r²SCAN+rVV10 run on Cl-substituted, OH-terminated amorphous InGaZnO₄ (rearranged, 5.2 OH nm⁻² replaced), removal of one surface atom as GaCl3(g), in-plane supercell area: 1.16 nm2 (remark: not checked against measurements; a rebuilt layer, which a real surface needn't reach; an upper bound; one patch of a glass that a learned potential made) finished: ΔE_rem (minimum over sites found, any ligands supplied by the surface) = 4.81 eV
optB88-vdW//rev-vdW-DF2 run on the reaction CH3NCH2* → CH2NCH2* + H* on Ni/Si-terminated NiSi(111) (remark: the same calculation in rev-vdW-DF2 missed its lab check) finished: reaction barrier measured from the adsorbed reactant = 1.06 eV, transition-state energy relative to the gas-phase reactant = -1.35 eV
HISS run on interstitial F in amorphous In-Ga oxide (In:Ga = 3:1), at a site where it rests at charge -1 as a fluoride ion, with F bonded to Ga at 1.95 Å, In at 2.33 Å, Fermi level at the conduction band minimum, against ½F2 (remark: a learned potential made the glass; not checked against measurements; one site in one model) finished: energy of formation for charge state -1 = -3.05 eV
r²SCAN+rVV10//rev-vdW-DF2 run on solid Mg(C8H21N2Si)2 (C8H21N2Si has SMILES CN(C)CCC[N-][Si](C)(C)C), crystalline molecular solid, P1̄ symmetry, primitive-cell Z = 4 (remark: the same calculation in rev-vdW-DF2 missed its lab check on differences between like compounds) finished: sublimation energy at 0 K without ZPE = 127.8 kJ mol⁻¹, approximate solid-to-gas enthalpy change at 298 K (static energy change − 2RT) = 122.8 kJ mol⁻¹
HSE06 on r²SCAN+rVV10 geometries run on 2H-MoS2 (P63/mmc) with V on 4.17% of the Mo sites (7.7×10²⁰ cm⁻³), bulk layered crystal, periodic array of neutral dopants, at the undoped r2SCAN+rVV10 lattice, no spin-orbit coupling (remark: not checked against measurements) finished: Fermi level position below the valence band maximum of the undoped host at the same hole concentration with a jellium background = 0.426 eV
ωB97M-V//r²SCAN+rVV10 run on HfCl₄/a-Si₃N₄ (4.3 F nm⁻², 4.3 NH nm⁻²), molecular adsorption, coverage 0.86 nm⁻² (remark: not checked against measurements; one small patch, and a learned potential made the glass; the surface is metastable, as it has a lower form) finished: electronic adsorption energy ΔE_ads, exothermic negative = -1.08 eV
B3LYP-D4/C-PCM run on Y–O bond cleavage in YCl₂(H₂O)-OY(OH)₂(H₂O) (a cluster model of Y₂O₃) by H₂O₂ in aqueous solution with the reagent's O–O bond left intact, 3 added explicit waters, c(etchant) = 1 mol/L, via initial addition of the new group to the metal (remark: this method missed its lab check; the metal has fewer neighbors than in many solids, so may react far more easily than its film; the metal may hold too few waters; ωB97M-V's barriers on metals are below measured ones; forms with a further bridge, which can be much lower, were left out) finished: Gibbs free energy at 25 °C of the upper point relative to the lower point (points taken from the ωB97M-V barrier) = 35.8 kJ mol⁻¹
RPBE//rev-vdW-DF2 run on dissociation of adsorbed SiCl₂SiCl₃ into adsorbed SiCl₃ and SiCl₂ on the Si-terminated (112) surface of tetragonal MoSi₂ (remark: only an estimate, as no saddle converged) finished: reaction barrier measured from the adsorbed reactant = 1.00 eV
r²SCAN+rVV10 + transition-state theory with a kT/h prefactor run on •Ga≡N3 defect near the interface of SiO₂ on polar-face GaN, 0.7 Å into the GaN from interface 1, the Ga face, (0001), of GaN against SiO2, total charge 0, reaction: Ga• + H2 → Ga-H + H (remark: one path at one site in one model; the released atom ends up bonded, not free; not checked against measurements) finished: log10(k_rev/s⁻¹) with zero-point energy correction at 125 °C = 6.9, log10(k_rev/s⁻¹) with zero-point energy correction at 400 °C = 9.6
r²SCAN+rVV10 run on dried non-crystalline SiO₂ with strained, surface-exposed Si and free OH at an areal density of 1.4 nm⁻², C atom (in C9H24N3Zr; bonded to 3 H and N; C-N 1.45 Å) of reacted Zr(NEtMe)4 (split into C9H24N3Zr (on O and Si) and C3H8N (on Si)), surface coverage 0.69 nm⁻² (remark: one small patch, and a learned potential made the glass; the surface is metastable, as it has a lower form; other products may be lower) finished: smallest bond length d(C–H) = 1.09 Å, maximum C–H bond length = 1.10 Å, height relative to the topmost heavy atom of the surface before adsorption = 0.9 Å
one-shot HSE06 on r²SCAN+rVV10 orbitals and geometries run on freestanding (110)-oriented monoclinic ZrO₂ (P21/c) thin film with a thickness of 8 cation layers, HF adsorbed on both faces, 3 per 39 Å² on each (remark: this method missed its lab check; sensitive to the arrangement of H; the k-mesh can miss a band edge) finished: E_vac − E_VBM(bulk) averaged over both surfaces = 8.74 eV
r2SCAN run on an extra Al atom in organosilicate glass (SiCOH) with two methyl groups to three Si, charge +1, Fermi level at mid-gap, mean over cells' lowest sites (remark: not checked against measurements; the glass is a bond-switching model) finished: formation energy with μ_Al = E(bulk Al) = 0.76 eV, solution energy relative to a free Al atom = -2.83 eV
r2SCAN run on Si substituting for Mo at the coincidence interface of tetragonal MoSi2(110) with Ru(0001), antisite coverage of one per 1.24 nm², surface unit cells matched 7:19, relative rotation 4.2°, 1.6% and 1.3% strain on Ru (remark: not checked against measurements; an idealized interface, with no sites tried inside the Ru; a lower structure may exist; a lower, rearranged form isn't counted) finished: E_seg,min (from a substitutional site in bulk MoSi₂, negative if bound) = -4.07 eV
r2SCAN run on 4H-SiC [P63mc], Ag on Si's site, on the hexagonal site of Si, net spin 3 μB at charge 0 and 2 μB at charge -1 (remark: the spin is unsure; such barriers missed their lab check, and real ones can be far lower) finished: Marcus barrier height for electron trapping at the defect with charge 0 = 1.45 eV, classical hole-capture energy barrier from the crossing of the configuration-coordinate curves, initial charge -1 = 1.01 eV, ΔEb for h⁺ capture (Marcus), initial charge state -1 = 0.88 eV
ωB97M-V/C-PCM//B3LYP-D4 run on Si–Ge bond cleavage in Si(GeH₃)₂F-GeH₃ (a cluster model of SiGe) by HF₂⁻ in aqueous solution, plus 3 explicit H2O, etchant conc. 1 M, proceeding associatively (remark: this method missed its lab check) finished: Gibbs free energy of the reactant complex relative to the separated reactants at 25 °C = 23.5 kJ mol⁻¹, ΔG(INT1, adduct) at 25 °C relative to separated reactants = 14.6 kJ mol⁻¹, Gibbs energy of the 2nd intermediate with respect to the infinitely separated reactants at 25 °C (bond ruptured, new group attached to the centre) = 46.1 kJ mol⁻¹, G_rel of the product complex (25 °C, reference: infinitely separated reactants) = -79.9 kJ mol⁻¹
harmonic transition-state theory on r²SCAN+rVV10//rev-vdW-DF2 run on bond scission of adsorbed SiF₄ that gives SiF₃* and F* on iridium (211) (remark: the same calculation in rev-vdW-DF2 missed its lab check on barriers) finished: decadic logarithm of the forward rate coefficient in s⁻¹ at 200 °C = 5.1, decadic logarithm of the forward rate coefficient in s⁻¹ at 300 °C = 6.2, decadic logarithm of the forward rate coefficient in s⁻¹ at 400 °C = 7.1, log10 of the reverse reaction rate per site in s⁻¹ at unit coverages and 300 °C = 3.3, log10 of the reactive sticking coefficient at 300 °C = -5.6
LAK + Boltzmann transport with a constant relaxation time run on LiPtAl₂ [Fm3̄m, no. 225], structure optimized with r2SCAN (remark: the same calculation in r2SCAN missed its lab check on Hall coefficients for a constant mean free path) finished: ordinary Hall effect (OHE) coefficient at 295 K (weak field, negative for electrons) = 1.79 ×10⁻¹⁰ m³/C
PBE0-D3(BJ)//ωB97X-D3(BJ) run on TaF₅(PH₃)(g) dissociating to TaF₅(g) and PH₃(g) (remark: not checked against measurements) finished: bond strength (BDE, 0 K) = 0.58 eV
r²SCAN+rVV10 run on zinc- and zirconium-codoped wurtzite GaN, with 16.7% and 16.7% of cation sites occupied, respectively, (0001) film, +2% biaxial strain, one Ga₃₂Zn₈Zr₈N₄₈ SQS, single-domain (remark: this method missed its lab check) finished: piezoelectric modulus d33,f of a laterally clamped film along the surface normal = 9.61 pm/V
r²SCAN-D4//ωB97X-D3(BJ) run on gas-phase ion-pair formation e⁻ + SiMe(NMe2)3 → SiMe(NMe2)2⁺ + NMe2⁻ + e⁻ (remark: not checked against measurements) finished: thermodynamic threshold (T = 0 K) = 8.61 eV
transition-state theory on rev-vdW-DF2//r²SCAN+rVV10 run on OH-terminated amorphous HfO₂ (6.7 OH nm⁻²), reaction O-H* + Hf(NEtMe)4 → O-Hf(NEtMe)3* + HNEtMe (Hf(NEtMe)4 = tetrakis(ethylmethylamido)hafnium) at a full inhibitor layer of aniline (bound by aniline + OH* → C6H6N* + H2O; 4.2 per nm²), less one molecule per cell,, 1.19 nm² periodic slab, gas held at 10 Pa (remark: not checked against measurements; a surface atom is drawn up, over an unknown barrier; an unconfirmed saddle; crowded by its periodic images; one patch of a glass that a learned potential made; with estimated vibrations) finished: common logarithm of the forward reaction rate coefficient (per second, from the adsorbed state) at 250 °C = 2.6
ωB97M-V//ωB97X-D3(BJ) run on gas-phase ion-pair formation e⁻ + Al(vinyl)Cl2 → Al(vinyl)Cl⁺ + Cl⁻ + e⁻ (remark: not checked against measurements) finished: thermodynamic threshold (T = 0 K) = 8.47 eV
PBEsol on r²SCAN+rVV10 geometries run on rutile-type TiO₂ with 1 substitutional Al on the Ti sublattice and 1 interstitial H per 8-formula-unit cell, lowest-energy configuration found, (110) film epitaxially strained to RuO₂, space group P1, axes of the ideal rutile cell with a ≤ b (remark: not checked against measurements) finished: avg. O Born effective charge (BEC, aa component) = -2.84 e, ⟨Z*bb⟩ of O = -2.89 e, mean oxygen Born dynamical charge along c = -3.13 e, avg. H Born effective charge (BEC, aa component) = 0.72 e, ⟨Z*bb⟩ of H = 0.59 e, mean hydrogen Born dynamical charge along c = 0.46 e
r²SCAN-D4//ωB97X-D3(BJ) run on gas-phase dissociation GaF3(NCMe) → GaF3 + MeCN, NCMe: acetonitrile (remark: not checked against measurements) finished: bond strength (BDE, 0 K) = 1.21 eV
rev-vdW-DF2 run on reaction Rh(Cp)* → Rh* + (Cp)* on Rh(111) precovered with 7.9 CO per nm², periodic surface cell of 1.01 square nanometres (remark: this method missed its lab check on clean surfaces' barriers; a lower path may have been missed; DFT didn't follow the whole path) finished: reaction barrier measured from the adsorbed reactant = 1.67 eV, transition-state energy relative to the separately adsorbed products = 1.01 eV
LAK on r²SCAN geometries run on a-In-Zn-O (cation ratio In:Zn = 1:3), O atom (bonded to 1 In and 3 Zn; 2.78 Å from the defect) at an O vacancy (charge 0; the missing O was bonded to 1 In and 3 Zn; nearest metals Zn at 1.4 Å, Zn at 1.8 Å, In at 2.0 Å, Zn at 2.5 Å and Zn at 3.1 Å) (remark: such values missed their lab check; a learned potential made the glass; the structure isn't a minimum in HSE06) finished: ¹⁷O NMR quadrupolar coupling parameter C_Q = 1.89 MHz
HSE06 on r²SCAN geometries run on amorphous oxide with a metal composition of In:Ga:Zn = 4:1:1, Zn atom (bonded to 4 O at 1.89 to 2.06 Å), defect-free, melt-quenched sample 1 (remark: such values missed their lab check; a learned potential made the glass; the sign means little, as η is near 1) finished: ⁶⁷Zn quadrupolar coupling constant C_Q = -21.3 MHz
ωB97M-V//ωB97X-D3(BJ) run on gas-phase dissociative electron attachment e⁻ + PEt → P⁻ + C2H5 (remark: not checked against measurements) finished: thermodynamic threshold (T = 0 K) = 1.86 eV
r²SCAN+rVV10 run on RuO4 adsorbed on Ru(0001), with a quarter layer of O in hcp hollows (2×2), coverage 0.99 per nm², intact (remark: not checked against measurements; partly dissociated, with a bond stretched by over 18%; at best metastable, as a reacted form is lower in r2SCAN+rVV10) finished: electronic adsorption energy ΔE_ads, exothermic negative = -3.77 eV
binary-encounter-Bethe (BEB) theory on Hartree-Fock orbitals with an ωB97M-V threshold run on gaseous TaCl4(OH), name: tetrachloro(hydroxo)tantalum (remark: not checked against measurements; Hartree-Fock's electronic state may differ from DFT's) finished: peak value of the total electron ionisation cross-section Q_ion = 16.8 Å², electron energy at the ionization cross section maximum = 76 eV
RPBE//r²SCAN+rVV10 run on hydroxylated anatase TiO2(001), with 4.7 terminal OH per nm², after replacing 1.6 OH per nm² by Br, reaction OH(surface) + HBr(g) → Br(surface) + H2O(g), 1.28 nm² cell (remark: not checked against measurements; a rebuilt layer, which a real surface needn't reach) finished: avg. reaction energy, zero to current coverage = -0.02 eV, mean differential reaction energy over the coverage step from 0.8 per nm² to this coverage = 0.08 eV
LAK on r²SCAN geometries run on a-In-Ga-O (cation ratio In:Ga = 1:5), O atom (bonded to 1 In and 3 Ga; to 1 In and 2 Ga without the defect; 2.53 Å from the defect) at an O vacancy holding one H (charge -1; as H on metal; the missing O was bonded to 3 Ga; nearest metals Ga at 2.1 Å, Ga at 2.2 Å, Ga at 2.3 Å, Ga at 3.1 Å and Ga at 3.7 Å) (remark: such values missed their lab check; a learned potential made the glass; metals trap two of the electrons, and in HSE06 such forms are almost never as stable as charge +1; includes a lasting rearrangement of the glass) finished: ¹⁷O NMR quadrupolar coupling parameter C_Q = 3.99 MHz